First-principles data

Within GGA-PBE, Lu5Fe2C7 (Cmmm) is found to have a formation energy from the elements of -0.31 eV atom⁻¹.

Within PBE+D3(BJ), rhombohedral InSbSTe2 (R3m) is found to have a softest optical mode frequency at q = 0 (negative if unstable) of 44.75 cm^-1.

Within DFT-LDA, cubic Ba2TiPbO6 (Fm-3m) is found to have a K0 of 160 GPa.

trigonal H2CdO2 (P-3m1) (-0.5% biaxial strain parallel to (0001)) was studied in r²SCAN+D3(BJ), where its out-of-plane strain ε⊥ for the (0001) orientation equals 0.457 %.

hexagonal TiC2 (P6/mmm) (with the lattice vectors of TiB2) was studied in GGA-PBE (remark: doubtful), where its Drude ħω_p (rms average over x, y and z) equals 7.648 eV, its ħω_p,ab equals 7.773 eV and its free-carrier plasma energy in the c direction equals 7.391 eV.

Within GGA-PBE, ZnTe (P63/mmc) is found to have a density of 6.677 g/cm³, an avg. NN distance rNN of 2.884 angstrom, a lattice constant a of 4.074 angstrom, a unit-cell edge length c of 6.678 angstrom and a shortest interatomic distance involving Zn of 2.884 angstrom. Experiment gives ZnTe (zincblende, F-43m) a density of 5.636 g/cm³.

Within GGA-PBE, tetragonal ordered InP0.2As0.8 (I-4m2) is found to have a volume per atom of 29.0 Å^3/atom.

AgGaSeTe (Cc) (-1.2% biaxial strain in the (001) plane) was studied in GGA-PBEsol, where its volume per atom equals 26.8 Å^3/atom.